DFT results

r2SCAN+U predicts that gamma-FeLiO₂ has a formation energy of -1.9 eV per atom. Measurements on FeLiO2 (cubic, Fm-3m) find a formation enthalpy of -769 kJ/mol (298 K).
HSE06 + SOC gives ZnCdSeS (R3m) a undoped Seebeck coefficient (900 K) of -567 μV/K.
DFT-r2SCAN gives CaLa2S2F4 (I4/mmm) a highest phonon frequency of 425 cm-1, a highest longitudinal phonon frequency at gamma of 424 cm-1, a mean phonon frequency of 214 cm-1, a Debye temperature of the mean phonon frequency of 410 K, a widest phonon gap of 0 cm-1 and a zero point energy of 39.7 meV/atom.
HSE06 + SOC predicts that holes in SrIr2P2 (P3221) has a Seebeck coefficient at 300 K (doping 1e+18 per cm³) of 602 μV/K, a Seebeck coefficient at 300 K (doping 1e+19 per cm³) of 405 μV/K, a Seebeck coefficient at 300 K (doping 1e+20 per cm³) of 216 μV/K and a Seebeck coefficient at 300 K (doping 1e+21 per cm³) of 70 μV/K.